Calculated properties

Crystal, Symmetry, System, Functional, Remark, Result
ordered Sn0.8Ge0.2Te, "I4, No. 79", "Pb atom occupying a Ge lattice site, on 1 of 4 sublattice sites", HSE06, -, computed widest gap near the Fermi level 0.910 eV; computed gap between filled and empty levels 0.910 eV
(11-20) Hf2CSb surface, "R-3m, No. 166", 6.8 Å thick, PBEsol, -, density of states within about 0.2 eV of the Fermi level 0.483 states/eV per atom
SnHf3Zn4O12, "P-1, No. 2", -, PBEsol, -, mean electron mass 0.30 m_e
Ga8N3P3Sb2, "Cm, No. 8", "Fe atom occupying a Ga lattice site (site 3 of 8), Fe doping level: 6.25%", HSE12s, -, density of states within about 0.4 eV of the Fermi level 0.052 states/eV per atom; spin polarisation near the Fermi level 5.73 %; net spin moment of the cell 3.959 μB; largest spin moment on one atom 3.483 μB
(3 1 1) L1₂-ordered AgPt3 surface, -, 7.1 Å thick, SOGGA, doubtful: it includes the strain energy of another functional's geometry, surface energy 2.16 J/m2
Hf3Sr2O8, "C2/m, No. 12", "P atom occupying an O lattice site (site 2 of 3), on 1 of 16 sublattice sites", BEEF-vdW, -, net spin moment of the cell 0.999 μB; largest spin moment on one atom 0.335 μB
PdNi3, P4/mmm, "(110) surface, 3.6 Å film", mBEEF, -, density of states within about 0.2 eV of the Fermi level 0.766 states/eV per atom; spin polarisation near the Fermi level -52.69 %; largest spin moment on one atom 0.990 μB
Al6As5Sb, "Pmm2, No. 25", "Si atom occupying an Al lattice site (site 1 of 4), on 1 of 12 sublattice sites", HSE06, doubtful, substitution energy 2.11 eV
Cu2Sb-type AlMnGe, "P4/nmm, No. 129", -, PBEsol+DMFT, -, largest lasting moment of a d shell in the paramagnet 1.797 μB; largest instantaneous moment of a d shell 2.484 μB
Sc2AlN3, P21/m, "(100) surface, 16.0 Å film", MS0, -, work function 3.45 eV
GaMnCu2Se4, "I-42m, No. 121", -, PBEsol, -, lattice constant a 5.569 Å; lattice constant c 10.98 Å
Al2NiO4, "I41/amd, No. 141", "Si atom occupying an O lattice site, on 1 of 16 sublattice sites", r2SCAN, -, density of states within about 0.4 eV of the Fermi level 0.070 states/eV per atom; spin polarisation near the Fermi level -97.30 %; net spin moment of the cell 4 μB; largest spin moment on one atom 1.569 μB
monazite-type VLaO4, -, "Cd atom occupying a vanadium lattice site, on 1 of 4 sublattice sites", TASK, -, net spin moment of the cell 1 μB; largest spin moment on one atom 0.757 μB
PdCs2F4, "P4/mmm, No. 123", -, HSE06, -, computed widest gap near the Fermi level 4.024 eV; computed gap between filled and empty levels 4.024 eV
ordered Ga0.5Al0.5Te0.5S0.5, "P3m1, No. 156", "Bi atom occupying a Te lattice site, on 1 of 9 sublattice sites", LDA, doubtful, net spin moment of the cell 0.416 μB; largest spin moment on one atom 0.128 μB
NbRbFr2Te4, "I-42m, No. 121", "neutral Rb-on-Fr antisite defect, calculated in a cell of 32 atoms", HSE06, -, computed widest gap near the Fermi level 1.920 eV; computed gap between filled and empty levels 1.920 eV